{"compound": "(11-20) AsNaTe2Zr2 surface", "space_group": "R-3m", "system": "4.0-Å-thick slab", "method": "PET-OMat-S (machine-learned potential)", "γ_surf [J/m2]": 0.5}
{"compound": "(10-11) Hg surface", "space_group": "P63/mmc", "system": "10.0-Å-thick slab", "method": "GGA-PBEsol", "γ_surf [J/m2]": 0.3}
{"compound": "(1 0 0) MoO4Ta surface", "space_group": "Cmmm", "system": "13.9-Å-thick slab", "method": "HSE", "remark": "doubtful: it includes the strain energy of another functional's geometry", "γ_surf [J/m2]": 0.7}
{"compound": "(1 0 0) Fe3NiPt2 surface", "space_group": "C2/m", "system": "19.2-Å-thick slab", "method": "EAM (force field)", "γ_surf [J/m2]": 2.6}
{"compound": "(10-10) Al3Cu2PtZr3 surface", "space_group": "P-62m", "system": "22.7-Å-thick slab", "method": "r²SCAN", "γ_surf [J/m2]": 2.2}
{"compound": "(0 0 1) O3SrZr surface", "space_group": "C2/c", "system": "5.5-Å-thick slab", "method": "HSE", "γ_surf [J/m2]": 0.9}
{"compound": "U3Si", "space_group": "I4/mcm", "system": "(101) surface, 9.7 Å film", "method": "MACE-MPA-0 (machine-learned potential)", "γ_surf [J/m2]": 1.6}
{"compound": "(0 0 1) RuV3 surface", "space_group": "Cmcm", "system": "6.3-Å-thick slab", "method": "HSE03", "remark": "doubtful: it includes the strain energy of another functional's geometry", "γ_surf [J/m2]": 3.2}